Computed values

r²SCAN gives a Ga atom (bonded to 4 O; to 5 O without the defect; 2.52 Å from the defect) at interstitial H (charge -1; as a hydroxyl; nearest metals Ga at 2.5 Å, Ga at 2.5 Å, Ga at 2.5 Å, Ga at 2.6 Å and In at 2.8 Å) in amorphous indium gallium oxide with an atomic In:Ga ratio of 1:2 (remark: not checked against measurements; a learned potential made the glass; metals trap two of the electrons, and in HSE06 such forms are almost never as stable as charge +1; includes a lasting rearrangement of the glass; without the cell's charged background, about 0.2 eV higher per unit of positive charge; with the core hole its sign may differ) an initial-state chemical shift of the Ga 1s binding energy from its mean in the defect-free film of 0.80 eV and an initial-state Ga 1s core-level shift (CLS) from the same atom's binding energy in the pristine structure of 0.46 eV. HSE06 ΔSCF gives a Hf atom (bonded to 5 O at 2.09 to 2.49 Å and 2 N at 2.18 to 2.19 Å; 0.1 Å into the amorphous SiO2 from the SiO2/HfO2 interface nearest the channel's upper face) in a stack of HfO2/nitrided SiO2 bilayer on a (001)-oriented silicon substrate (remark: atoms' shifts narrowly missed their lab check; one small model of the interface; a final state kept from drawing electrons into an empty level; the frozen core made Hf's shifts 21% too large in test molecules; includes this model's interface dipole) a Hf 4f chemical shift from the average binding energy in the bulk-like region of the amorphous HfO2 of 0.37 eV. optB88-vdW//rev-vdW-DF2 gives the elementary step AlH2(acac)* → AlH2* + acac* over the Ir(111) slab (acac: acetylacetonate) (remark: the same calculation in rev-vdW-DF2 missed its lab check; a bond is so stretched that an adsorbate may be little more than its pieces; the barrier may be far too high, as the path may not begin at the reactant's lowest pose) an E_TS − E_IS, with the adsorbed reactant as initial state of 2.51 eV. r2SCAN ΔSCF predicts that the Cu_{i}–Sc_{Hf} pair in monoclinic HfO2 (charge 0, atom: Cu with 5 O at 2.00 to 2.25 Å, 1 Sc at 2.44 Å and 2 Hf at 2.65 to 2.82 Å, part of the defect) (remark: such values missed their lab check, which had only other elements) has a Cu 2p binding energy minus that of copper substituting for hafnium in charge state -3 of 2.50 eV, an initial-state Cu 2p binding-energy shift with respect to the Cu_Hf defect with charge -3 of 2.71 eV and a final-state component of the Cu 2p CLS (vs. Cu_Hf with q = -3) of -0.21 eV. r2SCAN molecular dynamics predicts that the P recoil in GaP (space group F-43m, No. 216) (144-atom simulation box at 0 K, 4 bonded Ga neighbours, knock-on along [-0.2 -1 -0.57] at 29° to the direction towards one of them, Ga atom 2.1 Å forward along the recoil axis and 1.1 Å off it) (remark: not checked against measurements; may be off, as a trajectory didn't conserve energy well; a repeat with smaller time steps gave another threshold) has a threshold displacement energy for Frenkel pair formation (not necessarily involving the struck atom) of 41.0 eV. PBEsol gives Mo3 cluster adsorbed on the clean (001) surface of monoclinic WO3 (most stable structure located, not reacted with the substrate) (remark: the same calculation in r2SCAN+rVV10 missed its lab check; an atom lies within the surface; may include a change of the surface itself; includes a change of depth between the clusters; rests on an intact structure that is metastable against reacting with the surface) a detachment energy of one atom to an isolated adatom of 0.02 eV. optB88-vdW//rev-vdW-DF2 predicts that the reaction HCOOH* → HCO* + OH* on Ru(10-15) precovered with 2.4 Me-amd per nm² (1.69 nm² cell, Me-amd: N,N'-dimethylacetamidinate) (remark: not checked against measurements; an adsorbed state may be short-lived) has a reaction energy with each species adsorbed separately of -0.90 eV. PBEsol + SOC + Landauer transport predicts that the bcc W Σ5 (310)[001] symmetrical tilt grain boundary containing H (interstitial impurity, 3.15 impurity atoms per nm²) (remark: the same calculation in r2SCAN missed its lab check on pure metals' clean boundaries; may not be converged) has an excess specific resistance relative to the clean boundary of -0.030 fΩ m², a specific resistance (resistance × area) of 1.21 fΩ m², an electron reflection coefficient R (mean) of 49.4 % and a ballistic Landauer conductance per unit area of 0.4084 ×10¹⁵ S/m². r2SCAN on r2SCAN+rVV10 geometries predicts that the reaction Si-Si + H2 → Si-H + H-Si of one molecule with one Si-Si bond in silicon-rich amorphous SiN:H network in which H makes up 13% of the atoms (Si52N56H16 cell) (at one 2.6 Å Si–Si bond selected for a low-lying TS, attacked centre linked to 2 N and 2 Si, leaving centre to 1 N and 3 Si with its back bonds at 109°, 112° and 126° to that bond) (remark: not checked against measurements; the glass is a bond-switching model) has an encounter complex energy relative to the infinitely separated molecule and glass of -0.01 eV. binary-encounter-Bethe (BEB) theory on G0W0 levels//ωB97X-D3(BJ) gives gaseous Zn(NEtMe) (name: (ethylmethylamido)zinc) (remark: not checked against measurements) a total electron-impact ionization cross section Q_ion(50 eV) of 13.9 Å², a total electron-impact ionization cross section Q_ion(70 eV) of 14.8 Å², a total electron-impact ionization cross section Q_ion(100 eV) of 14.5 Å², a total electron-impact ionization cross section Q_ion(200 eV) of 12.0 Å², a total electron-impact ionization cross section Q_ion(500 eV) of 7.42 Å² and a total electron-impact ionization cross section Q_ion(1000 eV) of 4.65 Å². HSE06 on r2SCAN geometries gives an In atom (bonded to 6 O at 2.14 to 2.32 Å) in amorphous indium gallium oxide with an atomic In:Ga ratio of 2:1 (melt-quench model no. 5, without defects) (remark: such values missed their lab check, which had only other elements; a learned potential made the glass; the sign means little, as η is near 1) a ¹¹⁵In NQCC (C_Q) of 89 MHz. transition-state theory on HSE06-D3(BJ)//r2SCAN+rVV10 gives the reaction O-H* + O-Al(OH)2* → (O)2Al(OH)* + H2O (condensation; following O-H* + AlMe3 → O-AlMe2* + CH4 and then O-AlMe2* + H2O → O-AlMe(OH)* + CH4 and then O-AlMe(OH)* + H2O → O-Al(OH)2* + CH4; the grafted Al is bonded to one O and one OH of the surface) on amorphous SiO2 with 4.1 OH per nm² (1.45 nm² cell) (remark: not checked against measurements; one patch of a glass that a learned potential made; the products lie above the transition state) a decadic logarithm of the unimolecular rate constant in s⁻¹ for barrier crossing at 100 °C of 5.3, a decadic logarithm of the unimolecular rate constant in s⁻¹ for barrier crossing at 200 °C of 6.8, a decadic logarithm of the unimolecular rate constant in s⁻¹ for barrier crossing at 300 °C of 7.8 and a decadic logarithm of the unimolecular rate constant in s⁻¹ for barrier crossing at 400 °C of 8.5. HISS predicts that an Os_{Ti} center in rutile TiO2 (M_tot = 3 μ_B at q = +1, M_tot = 2 μ_B at q = 0) (remark: depends on the cell's size; such values missed their lab check) has an E_em for electron capture at q = +1 (vertical, if radiative) of 0.47 eV and a vertical defect-to-conduction-band transition energy, initial charge 0 of 2.35 eV. r²SCAN gives an O atom (bonded to 3 In and 1 Zn at 1.90 to 2.25 Å) in amorphous indium zinc oxide with an atomic In:Zn ratio of 2:1 (melt-quench model no. 6, without defects) (remark: such values missed their lab check; a learned potential made the glass) an electric quadrupole coupling constant C_Q of the O-17 nucleus of 1.68 MHz and an EFG asymmetry parameter η of 0.68. PBEsol on HSE06 geometries predicts that the H_{i}–F_{O} pair in quartz-type GeO2 (charge +1, spin 1/2, about C1 symmetry, nucleus: O with 2 Ge at 1.74 to 1.76 Å, 3.24 Å from the atom with the most spin) (remark: this charge is never the stable one) has an a_iso(¹⁷O) of -12.4 MHz, a ¹⁷O anisotropic hfi parameter (A∥ − a)/2 of -2.22 MHz, a ¹⁷O C_Q of -7.24 MHz and a Voronoi atomic spin population ρ of 0.021 electrons. r²SCAN predicts that a Ga atom (neighbours O at 1.91, 1.92, 1.96 and 1.98 Å; H at 1.66 Å; nearest metal Zn at 2.84 Å; 1.66 Å from the defect) at interstitial H (charge -1; as H on metal; nearest metals Ga at 1.7 Å, Zn at 1.8 Å, Zn at 2.3 Å, Ga at 2.4 Å and Ga at 3.5 Å) in amorphous In-Ga-Zn oxide (In:Ga:Zn = 1:1:2) (remark: not checked against measurements; a learned potential made the glass; usually not the lowest form at this charge; without the cell's charged background, about 0.2 eV higher per unit of positive charge; with the core hole its sign may differ) has an initial-state chemical shift of the Ga 1s binding energy from its mean in the defect-free film of 0.02 eV and an initial-state Ga 1s core-level shift (CLS) from the same atom's binding energy in the pristine structure of -0.22 eV.